K₂Se₂ (potassium diselenide) (space group P6̄2m) by r2SCAN + SOC (remark: The undoped crystal's own electrons and holes change the coefficient by 10 μV/K or more up to 10¹⁹ per cm³ at 900 K, and the second set's often at heavier doping and lower temperature too. Those values, of which some even have their sign reversed, hang on the gap, and on giving electrons and holes the same relaxation time. r2SCAN usually makes a gap too narrow. HSE06 gives these bands a gap of 1.54 eV) → σa/τ (undoped, 600 K) 0.00024 ×10¹⁸ per Ω m s, σa/τ (undoped, 900 K) 0.0067 ×10¹⁸ per Ω m s, σc/τ (undoped, 600 K) 0.0040 ×10¹⁸ per Ω m s, σc/τ (undoped, 900 K) 0.17 ×10¹⁸ per Ω m s
α-gallium germanium telluride by HSE06 + SOC → undoped conductivity σ divided by scattering time τ at 600 K 0.0028 ×10¹⁸ per Ω m s, undoped conductivity σ divided by scattering time τ at 900 K 0.067 ×10¹⁸ per Ω m s